Computed values

Cd4TeS3 in P-43m, +0.8% uniaxial strain along [111] by PBEsol → mean electron mass 0.08 electron masses
Pb2TiSnO6 in P4/mmm by r2SCAN (remark: doubtful) → mean electron mass 0.77 electron masses
YGaAl2O6 (yttrium gallium aluminum oxide) in Cm by RPBE → mean electron mass 0.38 electron masses
KYTi2O6 in P4/mmm, on the lattice of KYHf2O6 by TPSS (remark: doubtful) → mean electron mass 0.67 electron masses
CdSnO3 (cadmium tin oxide) in C2/m, -1.2% uniaxial strain along [010] by r2SCAN → mean electron mass 0.21 electron masses
rutile SnO2 in P4_2/mnm, -1.6% biaxial strain in the (001) plane by PBE+D3(BJ) → mean electron mass 0.17 electron masses [expt.: unstrained SnO2 (P42/mnm): electron mass 0.3 m_e (density-of-states)]
LaNbO4 (lanthanum niobium oxide) in Pmc2_1 by PBEsol → mean electron mass 1.97 electron masses
TaInYKO6 in P4mm, on the lattice of KYBiTaO6 by PBE+D3(BJ) → mean electron mass 0.36 electron masses